r2SCAN run on Fe6MnP4 in No. 187 finished: mean interband ε″ (800–2500 nm) = 37
r2SCAN run on ZrTi4Fe5 in P4/mmm finished: mean interband ε″ (800–2500 nm) = 31